Simulation summary

SrAu2GaAl in I-4m2 | r2SCAN meta-GGA | heat of formation: -0.7 eV/atom
MgTiCl6 in P-3 | PET-OMAD-S (machine-learned potential) | heat of formation: -1.7 eV/atom
MnFe2 in Cmcm | r2SCAN meta-GGA | heat of formation: 0.6 eV/atom
TiVSn2S8 in P2/m | DFT-LDA (remark: doubtful: it includes the strain energy of another functional's geometry) | heat of formation: -0.9 eV/atom